DFT results

Calculations on a neutral Ga interstitial (Ga_i) in monoclinic Ga4AlP3Sb2 (Cm, monoclinic) (30-site supercell, all Δμ = 0 relative to the elemental phases) with LDA (remark: doubtful: it includes the strain energy of another functional's geometry) yield a formation energy of 2.1 eV.